First-principles data

Pt2NiCu9 (Cmmm) (+4.5% biaxial strain in the (001) plane) was studied in WC, where its calculated band gap equals 0.00 eV.
Within MS-PBEl, MoP2 (P6/mmm) is found to have a volume of 13.7 Å³/atom.
monoclinic Al2TaC2 (C2/m) (Immm atomic arrangement) was studied in RPA@r²SCAN, where its energy relative to the C2/c order equals 43.64 meV/atom.
orthorhombic HfVNi4 (Pmmn) was studied in LDA, where its density of states within about 0.4 eV of the Fermi level equals 0.699 states/eV per atom.
Within r2SCAN, Ba4AgAuO6 (Cmcm) (at 15 GPa) is found to have a longest distance from O to its first shell of neighbours of 2.087 Å and a change in volume of -13.35 %.
GeCl3 (R-3) (at 1 GPa) was studied in r²SCAN+D3(BJ), where its volume equals 27.2 Å³/atom.
Within MS0, monoclinic Pb3SSe2 (C2/c) (remark: doubtful: it includes the strain energy of another functional's geometry) is found to have a formation energy of -0.50 eV/atom.
Within r2SCAN, orthorhombic Zn2GaMg (Pmma) (ε_[001] = -1%, uniaxial) is found to have a volume of 16.3 Å³/atom.